DFT results

Within HSE06, Pt on Al's site in Ga7AlAs8 [F-43m] (an ordered alloy) is found to have a shortest Pt–As bond length, q = +1 of 2.41 Å, a Pt off-site displacement, q = +1 of 0.12 Å, a shortest Pt–As bond length, q = 0 of 2.40 Å, a Pt off-site displacement, q = 0 of 0.10 Å, a shortest Pt–As bond length, q = -1 of 2.42 Å and a Pt off-site displacement, q = -1 of 0.11 Å.